Computed values

Compound & Symmetry & System & Functional & Remark & E_surf [J m-2] \\
\hline
Cr5Si3 & I4/mcm & (100) surface, no spin & DFT-PBEsol & - & 2.51 \\
Mn3GaC & Pm-3m & (100) surface & DFT (r2SCAN) & - & 1.47 \\
Cd4OS3 & Pmn21 & (100) surface & DFT (r2SCAN) & - & 0.49 \\
WCo(0001) surface & P63/mmc, no. 194 & NSP calculation & DFT-PBEsol & - & 3.67 \\
Mg2CdSe3(310) surface & Cmc21, no. 36 & - & DFT (r2SCAN) & - & 0.44 \\
rosiaite-type calcium metaantimonate(0001) surface & - & - & DFT (r2SCAN) & - & 0.92 \\
CaY2Ge4O12(010) surface & Cmme, no. 67 & - & DFT (r2SCAN) & may be polar & 1.45 \\
Sb2N5F11(110) surface & C2/c, no. 15 & - & r2SCAN+rVV10 & - & 0.15 \\